| Compound | Space group | Case | Functional | Remark | Result |
|---|---|---|---|---|---|
| TiCoSi | F-43m | - | r²SCAN | - | electronic density of states near the Fermi level (within about 0.2 eV) 1.795 states/eV per atom; average Fermi velocity 1.621 10⁵ m/s |
| Au₃AgPt₂Cr₂ | No. 69 | - | PBEsol | - | electronic density of states near the Fermi level (within about 0.2 eV) 0.663 states/eV per atom; electron spin polarization in an energy window around E_F 80.99 %; polycrystalline shear modulus in the Voigt-Reuss-Hill approximation 56.47 GPa; isotropic Young's modulus in the Voigt–Reuss–Hill (VRH) scheme 153.6 GPa; largest single-site spin moment (m_max) 3.547 μ_B; VRH Poisson's ratio 0.360 |
| Cu₅AgRu₂ | No. 156 | - | r²SCAN | doubtful: the average over energy may be far from the value at the Fermi level itself, and can even change the other way | electronic density of states near the Fermi level (within about 0.2 eV) 0.747 states/eV per atom |
| Sc3S4 | C2/m | - | AM05 | - | electronic density of states near the Fermi level (within about 0.2 eV) 0.302 states/eV per atom |
| WCu₂MgN₄ | No. 121 | [100] axis strained by +3%, remaining dimensions unchanged | v2-sregTM | - | electronic density of states near the Fermi level (within about 0.2 eV) 0.689 states/eV per atom |
| IrCr₃ | No. 223 | at p = 10 GPa | PBEsol | - | electronic density of states near the Fermi level (within about 0.2 eV) 1.399 states/eV per atom |
| Ga₃CoSc₃Ge₂ | No. 189 | -0.75% uniaxial deformation along [1-100] | AM05 | - | electronic density of states near the Fermi level (within about 0.2 eV) 0.314 states/eV per atom |
| Al₄SbSe₃ | No. 139 | - | PBEsol | - | electronic density of states near the Fermi level (within about 0.2 eV) 0.353 states/eV per atom |
| anti-NiAs-type niobium nitride | - | +1.5% uniaxial deformation along [11-20] | HISS+SOC | - | electronic density of states near the Fermi level (within about 0.2 eV) 0.124 states/eV per atom |
| Mo₂Nb₂CN₃ | No. 156 | -1.2% uniaxial deformation along [0001] | BLYP | - | electronic density of states near the Fermi level (within about 0.2 eV) 0.447 states/eV per atom |
| Ti4FeRh | P4/mmm | -1.5% uniaxial strain along [110] | LAK | - | electronic density of states near the Fermi level (within about 0.2 eV) 0.700 states/eV per atom |
| HfFeAl5 | P4/mmm | at 5 GPa | SCAN | - | electronic density of states near the Fermi level (within about 0.2 eV) 0.367 states/eV per atom |
| Ti3Pb5 | Pmmm | - | PBEsol | - | electronic density of states near the Fermi level (within about 0.2 eV) 0.678 states/eV per atom |
| Al₃AgNi₂ | No. 156 | - | HSE03 | - | electronic density of states near the Fermi level (within about 0.2 eV) 0.283 states/eV per atom |
| FePtNi | Amm2 | - | r²SCAN | - | electronic density of states near the Fermi level (within about 0.2 eV) 0.656 states/eV per atom; electron spin polarization in an energy window around E_F -53.93 %; largest single-site spin moment (m_max) 3.170 μ_B |
| Al₄Ni₃Ru | No. 123 | - | LDA | - | electronic density of states near the Fermi level (within about 0.2 eV) 0.371 states/eV per atom |
| Cr₂MoNbN₂ | No. 99 | (001) plane strained biaxially by -1.5%, remaining dimensions unchanged | PBEsol | - | electronic density of states near the Fermi level (within about 0.2 eV) 0.390 states/eV per atom; strain-induced change in total energy 13.84 meV per atom; mean biaxial stress (tension positive) -13.92 GPa |
| Ga₅FeY₃ | No. 189 | - | HISS | - | electronic density of states near the Fermi level (within about 0.2 eV) 0.273 states/eV per atom; electron spin polarization in an energy window around E_F 12.00 %; largest single-site spin moment (m_max) 3.202 μ_B |
| V3B4 | Immm | - | SCAN+rVV10 | - | electronic density of states near the Fermi level (within about 0.2 eV) 0.389 states/eV per atom |
| AgNiIn2 | P3m1 | - | LDA | doubtful: the k-mesh, or the interpolation on it, may be too coarse | electronic density of states near the Fermi level (within about 0.2 eV) 0.527 states/eV per atom; average Fermi velocity 5.590 10⁵ m/s |
| MoW₄Nb₃ | No. 123 | [110] axis strained by -3%, remaining dimensions unchanged | PBEsol | - | electronic density of states near the Fermi level (within about 0.2 eV) 0.471 states/eV per atom; strain-induced change in total energy 20.38 meV per atom; uniaxial stress σ (positive in tension) -13.21 GPa |
| In₃B₂SbAs₄ | No. 44 | - | LDA | - | electronic density of states near the Fermi level (within about 0.2 eV) 0.123 states/eV per atom |
| In₂Ca₆O | No. 225 | - | PBEsol | - | electronic density of states near the Fermi level (within about 0.2 eV) 1.068 states/eV per atom; elastic stiffness coefficient c11 31.75 GPa; elastic stiffness coefficient c12 40.28 GPa; elastic stiffness coefficient c44 34.02 GPa |
| Ag6InGe | Fmmm | - | WC | - | electronic density of states near the Fermi level (within about 0.2 eV) 0.296 states/eV per atom |